According to r²SCAN+rVV10, the (103) facet of tetragonal chlorine monofluoride [#107] (remark: perhaps lowered by a distortion) has a specific surface energy of 0.07 J/m^2.

At the DFT-r2SCAN level, the (11-20) facet of hexagonal ZrTa4N6 [#182] shows a specific surface energy of 2.44 J/m^2.